DFT results

* (2×1)-reconstructed Si(100) surface with each dimer atom capped by a single H, gain peak (mostly the symmetric C-H stretch of CH3 bonded to C) in the infrared difference spectrum (after less before, reacting groups only, field normal to the surface, 20 cm-1 line width) of the step Si-H* + Hf(NEt2)4 → Si-Hf(NEt2)3* + HNEt2, A_cell = 1.2 nm²: r²SCAN+rVV10 (remark: not checked against measurements; the product may have lower forms) infrared intensity gained (per cell, as that of one line of the same height) 24 km/mol
* hydroxylated α-cristobalite SiO2(101) (single silanols, 4.9 OH/nm²), gain peak (mostly the C-C stretch of CH bonded to two C and Hf) in the infrared difference spectrum (after less before, reacting groups only, field normal to the surface, 20 cm-1 line width) of the step O-H* + HfCp2Me2 → O-Hf(C5H5)2Me* + CH4, A_cell = 1.6 nm²: r²SCAN+rVV10 (remark: not checked against measurements; the product may have lower forms) infrared intensity gained (per cell, as that of one line of the same height) 1.3 km/mol
* AlN(10-10), with one OH on each top Al and one H on each top N, gain peak (mostly the umbrella of CH3 bonded to Si) in the infrared difference spectrum (after less before, reacting groups only, field normal to the surface, 20 cm-1 line width) of the step O-H* + SiMe3(NMe2) → O-SiMe3* + HNMe2, 0.9 nm² cell: r²SCAN+rVV10 (remark: not checked against measurements; the product may have lower forms) infrared intensity gained (per cell, as that of one line of the same height) 20 km/mol
* bare (110)-oriented Mo, gain peak (mostly the Si-H stretch of SiH bonded to three Mo) in the infrared difference spectrum (after less before, reacting groups only, field normal to the surface, 20 cm-1 line width) of the step SiH3(NiPr2) → SiH3* + NiPr2*, A_cell = 1.1 nm²: r²SCAN+rVV10 (remark: not checked against measurements; the product may have lower forms) infrared intensity gained (per cell, as that of one line of the same height) 31 km/mol
* O/Ru(0001) at θ = 1/4 ML, hcp hollow sites, (2×2), gain peak (mostly the antisymmetric deformation of CH3 bonded to N; the lower in wavenumber of 2 such) in the infrared difference spectrum (after less before, reacting groups only, field normal to the surface, 20 cm-1 line width) of the step Ti(NMe2)4 → Ti(NMe2)3* + NMe2*, A_cell = 1.0 nm²: r²SCAN+rVV10 (remark: not checked against measurements; the product may have lower forms) infrared intensity gained (per cell, as that of one line of the same height) 12 km/mol
* bare (111)-oriented Cu, gain peak (mostly the bend of NH bonded to C and two Cu) in the infrared difference spectrum (after less before, reacting groups only, field normal to the surface, 20 cm-1 line width) of the step aniline → NHPh* + H* (aniline dissociates at a bond to H), A_cell = 0.9 nm²: r²SCAN+rVV10 (remark: not checked against measurements; the product may have lower forms) infrared intensity gained (per cell, as that of one line of the same height) 7.2 km/mol
* hydroxylated alpha-Al2O3 (0001) carrying 15.3 × 10¹⁴ bridging OH/cm², gain peak (mostly the bend of OH bonded to two Al and Ti; the lower in wavenumber of 2 such) in the infrared difference spectrum (after less before, reacting groups only, field normal to the surface, 20 cm-1 line width) of the step O-SiMe3* + TiCl4 → O-TiCl3* + SiMe3Cl (earlier: SiMe3(NMe2) binds at O-H and loses NMe2 as HNMe2), A_cell = 1.4 nm²: r²SCAN+rVV10 (remark: not checked against measurements; the product may have lower forms) infrared intensity gained (per cell, as that of one line of the same height) 49 km/mol
* Ir(111), with a quarter layer of O in fcc hollows (2×2), gain peak (mostly the bend of CH bonded to two C and Ru; the highest in wavenumber of 3 such) in the infrared difference spectrum (after less before, reacting groups only, field normal to the surface, 20 cm-1 line width) of the step RuCp2 → C10H9Ru* + H* (RuCp2 dissociates at a C-H bond of a ring), A_cell = 1.0 nm²: r²SCAN+rVV10 (remark: not checked against measurements; the product may have lower forms) infrared intensity gained (per cell, as that of one line of the same height) 2.4 km/mol
* hydroxylated wurtzite ZnO(0001), with 5.6 bridging OH per nm², gain peak (mostly the bend of OH bonded to Hf and Zn) in the infrared difference spectrum (after less before, reacting groups only, field normal to the surface, 20 cm-1 line width) of the step O-H* + HfCl4 → O-HfCl3* + HCl, 1.1 nm² cell: r²SCAN+rVV10 (remark: not checked against measurements; the slab has an unscreened polarization field; the product may have lower forms) infrared intensity gained (per cell, as that of one line of the same height) 25 km/mol
* hydroxylated monoclinic HfO2(-111), with 2.3 terminal OH and 2.3 bridging OH per nm², gain peak (mostly the O-H stretch of hydrogen-bonded OH bonded to two Hf; the higher in wavenumber of 2 such) in the infrared difference spectrum (after less before, reacting groups only, field normal to the surface, 20 cm-1 line width) of the step O-H* + SiCl4 → O-SiCl3* + HCl, 1.3 nm² cell: r²SCAN+rVV10 (remark: not checked against measurements; the product may have lower forms) infrared intensity gained (per cell, as that of one line of the same height) 37 km/mol
* β-Si3N4(0001) with 6.0 NH2/nm² and 6.0 NH/nm², gain peak (mostly the rock of CH3 bonded to O) in the infrared difference spectrum (after less before, reacting groups only, field normal to the surface, 20 cm-1 line width) of the step N-H* + SiPh(OMe)3 → N-SiPh(OMe)2* + MeOH, A_cell = 1.5 nm²: r²SCAN+rVV10 (remark: not checked against measurements; the product may have lower forms) infrared intensity gained (per cell, as that of one line of the same height) 9.3 km/mol